Calculated properties

- triclinic C13H13Br3O3 (P-1, triclinic): r2SCAN+rVV10 shifted to the HSE06 gap refractive index at 589 nm in a direction 36° from the b axis 1.70, principal refractive index at 589 nm (47° from a) 1.74, index of refraction at 589 nm for light polarized 40° from the c-axis 1.76
- InNb6S8 (P-3): r²SCAN width of the hyperbolic region 0.55 eV, mean imaginary part of the interband dielectric function from 800 to 2500 nm 7.3
- orthorhombic LaRh2Pt3 (Cmmm, orthorhombic): r²SCAN incompressibility 192 GPa
- CuAu-ordered Ga0.5Al0.5As: r²SCAN ab-plane effective electron mass 0.17 m_e, electron effective mass along the c axis 0.17 m_e
- K2InP2S7 (C2/m): r2SCAN+rVV10 shifted to the HSE06 gap static index of refraction (electronic only) 2.15, optical dielectric constant 4.60, refractive index at a wavelength of 589 nm 2.24, birefringence Δn at long wavelengths 0.147, birefringence at 589 nm 0.167, νd 17
- monoclinic KCo2Cr3S8 (C2/m, monoclinic): r²SCAN V/N 17.4 Å3/atom
- cubic NbMnCoAl (F-43m, cubic): r²SCAN minimum Mn–Al interatomic distance 2.56 angstrom, minimum Nb–Co interatomic distance 2.56 angstrom, minimum Nb–Mn interatomic distance 2.56 angstrom
- tetragonal La4SnP2 (I-42d, tetragonal): r2SCAN+rVV10 n(La 5d) per atom summed over filled states 2.1, n(La 4f) per atom summed over filled states 0.2, barycentre of the filled part of the La 4f band referenced to the Fermi energy -1.72 eV, n(Sn 5s) per atom summed over filled states 1.3, barycentre of the filled part of the Sn 5s band referenced to the Fermi energy -7.08 eV, n(Sn 5p) per atom summed over filled states 2.9
- orthorhombic (NO)(BrOF4) (Pnma, orthorhombic): r2SCAN with spin–orbit coupling spin splitting ΔEVB 0.00 meV, spin-splitting parameter α of the valence band 0.00 eV Å, spin splitting ΔCB 0.00 meV, k-linear conduction-band spin-splitting coefficient 0.00 eV Å
- orthorhombic Ca2MgS3 (Immm, orthorhombic): HSE calculated band gap 3.66 eV
- triclinic Zn3Mn2Ta6O20 (P1, triclinic): r2SCAN+U valence-band effective DOS at 300 K 4.7e+20 cm⁻³, valence-band separation Ev1 − Ev2 within the VBM spin channel 0.29 eV, energy separation between the spin-up and spin-down valence-band maxima 0.03 eV
- monoclinic RbSrSiO3(OH) (P2_1, monoclinic): r²SCAN calculated band gap 4.68 eV